DFT results

formula & symmetry & system & method & magnetic moment per atom [Bohr magnetons per atom] \\
\hline
MnRhCl6 & C2, #5 & - & PBEsol+SOC & 0.50 \\
NiGaO3 & - & (001)-oriented film, approximately 9 Å in thickness, {0001}-oriented in the parent hexagonal frame, scandium in place of the outermost gallium & r2SCAN & 0.20 \\